Mn4FeGe3 (P-31m), neutral Mn interstitial, 32-atom cell, from the pure elements by LDA (remark: doubtful: it includes the strain energy of another functional's geometry) => energy of formation 0.66 eV
In2S3Si (P-1), 2D sheet, 2-layer by MS0 => electron affinity 2.81 eV